First-principles data

Formula, Space group, Method, Result
orthorhombic NiInGaO4, No. 74, r2SCAN+U, net moment 0.00 μB/atom
NiRhPd14, Amm2, r²SCAN, volume 14.8 Å³/atom